Simulation summary

## zinc-blende InP in F-43m, Sb on In's site
HSE06 results
max. stable charge state q: 2 e
lowest stable charge state: 0.00 e